[PBEsol] Zr2Ti2VN5 (space group R-3m, No. 166), (0001) biaxial strain, ε = +1.6%: DOS near EF (about ±0.2 eV) = 0.497 states/eV per atom, strain energy = 7.222 meV/atom, average in-plane stress (σxx + σyy)/2 (tensile > 0) = 7.132 GPa
[PBEsol] MnCoPdNi (space group Pmmm), -1% biaxial strain in the (001) plane: lattice parameter a = 3.565 angstrom, b = 3.580 angstrom, cell length c = 3.710 angstrom, mass per unit volume = 9.783 g/cc, avg. NN distance rNN = 2.526 angstrom, minimum first-shell distance around Co = 2.526 angstrom